First-principles data

Formula  Symmetry  Case  Theory  Remark  Result
zirconium oxide ZrO2  P4_2/nmc  Ta_i defect  DFT-r2SCAN  this charge state isn't settled  d_min(Ta–O), q = +1 2.16 Å
ordered Hf0.5Zr0.5O2  P2_1  Ta_Zr defect, ordered alloy  DD-RSH-CAM  -  d_min(Ta–O), q = +1 1.91 Å; distance of the Ta atom from the lattice site, charge +1 0.02 Å; d_min(Ta–O), q = 0 2.04 Å; distance of the Ta atom from the lattice site, charge 0 0.03 Å; d_min(Ta–O), q = -1 2.11 Å; distance of the Ta atom from the lattice site, charge -1 0.05 Å
dysprosium oxide Dy2O3  Ia-3  Ta_i defect  DD-RSH-CAM  -  d_min(Ta–O), q = -1 2.31 Å
lead zirconium titanium oxide Pb2ZrTiO6  R3m  Ta_Ti defect  DFT-r2SCAN  this charge state isn't settled  d_min(Ta–O), q = 0 1.93 Å; distance of the Ta atom from the lattice site, charge 0 0.04 Å
ferroelectric LiNbO3  -  Ta_i defect  DD-RSH-CAM  the guest may have taken a host atom's site; this charge state isn't settled  d_min(Ta–O), q = +5 1.91 Å; d_min(Ta–O), q = +4 1.92 Å
copper oxide Cu2O  Pn-3m  Ta_Cu defect  DFT-HSE06  -  d_min(Ta–O), q = +3 1.89 Å; distance of the Ta atom from the lattice site, charge +3 1.01 Å; d_min(Ta–O), q = +1 1.96 Å; distance of the Ta atom from the lattice site, charge +1 0.04 Å; d_min(Ta–O), q = 0 1.82 Å; distance of the Ta atom from the lattice site, charge 0 0.65 Å
tetragonal perovskite PbTiO3  -  Ta_Pb defect  DD-RSH-CAM  this charge state isn't settled  d_min(Ta–O), q = +3 2.03 Å; distance of the Ta atom from the lattice site, charge +3 0.27 Å; d_min(Ta–O), q = +2 2.11 Å; distance of the Ta atom from the lattice site, charge +2 0.25 Å
hexagonal La2O3  P-3m1  Ta on La's site  DFT-HSE06  -  d_min(Ta–O), q = -3 1.96 Å; distance of the Ta atom from the lattice site, charge -3 0.46 Å; d_min(Ta–O), q = -4 1.98 Å; distance of the Ta atom from the lattice site, charge -4 0.47 Å